Computed values

Formula  Case  Functional  Remark  Oxygen K-edge XAS onset (0.25 Mb cross-section threshold) [eV]  O K-edge XAS centroid (528–548 eV) [eV]  X-ray absorption peak energy E<sub>p</sub> (O K edge, 1st of 2 peaks) [eV]  hν at the 2nd of 2 O K-edge absorption maxima [eV]
amorphous InGaZnO4 (cooled at 3 K/ps)  O atom (neighbours Zn at 1.97 Å (which has 4 O), In at 2.08 Å (5 O), In at 2.17 Å (6 O)), defect-free, quenched sample 1, 1 eV broadening, energy scale calibrated to ZnO's measured peak  r²SCAN with half a core hole  such values missed their lab check; a learned potential made the glass  530.78  538.37  534.0  539.1